Computed values

A H(i) center in In2HgCu2S5 [Cm, no. 8] was studied in r2SCAN, against HSE06's band edges, where its H⁺ interstitial formation energy at the valence band edge equals 0.70 eV.

Within r2SCAN, against HSE06's band edges, a H(i) center in ScYN2 [R-3m, no. 166] is found to have a H⁺ interstitial formation energy at the valence band edge of 0.06 eV.

A H(i) center in Cu2Li2SiTe3Se [Cm, no. 8] was studied in r2SCAN, against HSE06's band edges, where its H⁺ interstitial formation energy at the valence band edge equals 1.16 eV.

Within r2SCAN, against HSE06's band edges, a H(i) center in Ba3SiO [Pnma, no. 62] is found to have a H⁺ interstitial formation energy at the valence band edge of 0.04 eV.

A H(i) center in Nb14GaLi13O28 [P-3, no. 147] was studied in r2SCAN, against HSE06's band edges, where its H⁺ interstitial formation energy at the valence band edge equals 1.39 eV.

Within r2SCAN+rVV10, against HSE06's band edges, a H(i) center in antiperovskite Sr3SbN [Pm-3m, no. 221] is found to have a H⁺ interstitial formation energy at the valence band edge of -0.37 eV.

A H(i) center in In2Tl2K2RbI7 [I4/mmm, no. 139] was studied in the study of a defect (r2SCAN, against HSE06's band edges), where its H⁺ interstitial formation energy at the valence band edge equals 0.85 eV and its ΔH_f of the defect at E_F = E_VBM + E_g/2 in its most favorable growth limit equals 1.87 eV.

Within r2SCAN+rVV10, against HSE06's band edges, a H(i) center in AlGaBeSbAsTe [P3m1, no. 156] is found to have a H⁺ interstitial formation energy at the valence band edge of 1.72 eV.

Within the study of a defect (r2SCAN+rVV10, against HSE06's band edges), a H(i) center in Nb3TeBrCl6 [P3m1, no. 156] is found to have a H⁺ interstitial formation energy at the valence band edge of 0.78 eV and a ΔH_f of the defect at E_F = E_VBM + E_g/2 in its most favorable growth limit of 1.40 eV.

A H(i) center in Al2C [P6_3/mmc, no. 194] was studied in r2SCAN, against HSE06's band edges, where its H⁺ interstitial formation energy at the valence band edge equals 0.47 eV.

Within r2SCAN+rVV10, against HSE06's band edges, a H(i) center in SnHgAg2Te2S2 [C2, no. 5] is found to have a H⁺ interstitial formation energy at the valence band edge of 0.57 eV.

Within r2SCAN+rVV10, against HSE06's band edges, a H(i) center in Be8Cd7PbTe16 [P-4, no. 81] is found to have a H⁺ interstitial formation energy at the valence band edge of 1.80 eV.

A H(i) center in NbTaLi2O4 [Pm, no. 6] was studied in the study of a defect (r2SCAN+rVV10, against HSE06's band edges), where its H⁺ interstitial formation energy at the valence band edge equals 1.95 eV and its ΔH_f of the defect at E_F = E_VBM + E_g/2 in its most favorable growth limit equals 2.40 eV.

Within r2SCAN+rVV10, against HSE06's band edges, a H(i) center in Hg4GeS6 [Cc, no. 9] is found to have a H⁺ interstitial formation energy at the valence band edge of -0.40 eV.

Within r2SCAN+rVV10, against HSE06's band edges, a H(i) center in HgCu2GeTeSe3 [Cm, no. 8] is found to have a H⁺ interstitial formation energy at the valence band edge of 1.16 eV.

A H(i) center in CuYBaSe3 [Pnma, no. 62] was studied in the study of a defect (r2SCAN, against HSE06's band edges), where its H⁺ interstitial formation energy at the valence band edge equals 1.05 eV and its ΔH_f of the defect at E_F = E_VBM + E_g/2 in its most favorable growth limit equals 1.86 eV.